rVV10 gives the point defect Cl_S in orthorhombic PdS2 (1 in 16) a near-Fermi-level density of states (DOS, window half-width ≈ 0.4 eV) of 0.258 states/eV per atom.
PBE+D3 predicts that an atomically thin sheet of monoclinic BiSbTe3 (C2/m) (2 layers) has an electron affinity of 4.4 eV.